PBEsol at r2SCAN's lattice gives the sulfur-sulfur pair (SC–SC) in C (space group #227) (charge 0, C2h but nearly D3d symmetry) a S–S bond length at the defect of 1.649 Å.